First-principles data

When ordered Mg$_{0.75}$Zn$_{0.25}$O (P4/mmm, no. 123) is calculated with r²SCAN, the Δa/a (%) per 1% ΔV/V is 0.34 and the Δc/c$_0$ in percent at a ΔV/V$_0$ of 1% is 0.33.
When HfTi$_3$N$_4$ (Cmmm, no. 65) is calculated with r²SCAN, the superconducting gap Δ is 2.0 meV, the superconducting gap spread is 38 %, the superconducting London penetration depth is 38 nm, the SC coherence length (ξ) is 40 nm, the electronic specific heat coefficient γ including electron-phonon enhancement is 14 mJ/(K² mol of formula units) and the density of states at the Fermi level for both spins is 0.41 per eV per atom.